Calculated properties

Ti2Ta3B6 (Cmmm) | r2SCAN, from the Fermi surface | mean plasma frequency: 3.74 eV
kotulskite (PdTe) (P63/mmc, no. 194) | r2SCAN+rVV10, from the Fermi surface | mean plasma frequency: 5.58 eV
NaSn2P2 (R-3m, no. 166) | r2SCAN+rVV10, from the Fermi surface | mean plasma frequency: 2.63 eV
CaNbO3 (Pnma) | r2SCAN, from the Fermi surface | mean plasma frequency: 4.05 eV
Y5Si3 (P63/mcm) | r2SCAN, from the Fermi surface | mean plasma frequency: 1.65 eV
In3Te2 (P-3m1) | r2SCAN+rVV10, from the Fermi surface | mean plasma frequency: 3.21 eV
Cu5Au4Al (P-1, no. 2) | r2SCAN, from the Fermi surface | mean plasma frequency: 7.32 eV
InTa2Se4 (Imm2) | r2SCAN, from the Fermi surface | mean plasma frequency: 2.15 eV
ScIn2Se4 (R-3m) | r2SCAN+rVV10, from the Fermi surface | mean plasma frequency: 2.35 eV
Ta2TeSe2 (P21/m) | r2SCAN+rVV10, from the Fermi surface | mean plasma frequency: 1.64 eV
Co2Ga2Ge (P-3m1, no. 164) | r2SCAN, from the Fermi surface | mean plasma frequency: 4.71 eV
K5Na3Nb5W3O24 (P1, no. 1) | r2SCAN, from the Fermi surface | mean plasma frequency: 3.39 eV